First-principles data

Q: What does DFT-PBE give for HfO$_{9}$Sn$_{2}$Sr$_{3}$ in P4/mmm?
A: The calculated min. direct gap is 2.048 eV.

Task: estimate the HSE06@PBE result for F$_{6}$Rb$_{2}$Si in Fm-3m ([111] axis strained uniaxially by +1%).
Answer: calculated bandgap energy 9.55 eV

Q: What does DFT (LDA) give for IrPtGe2 in Pmn21 (at 6 GPa)?
A: The density of states within about 0.2 eV of the Fermi energy is 0.149 states/eV per atom.

Q: What does DFT-PBEsol give for ordered Ba$_{0.5}$Sr$_{0.5}$Zr$_{0.5}$Ti$_{0.5}$O$_{3}$ in Pmm2?
A: The effective mass of electrons is 1.86 m0.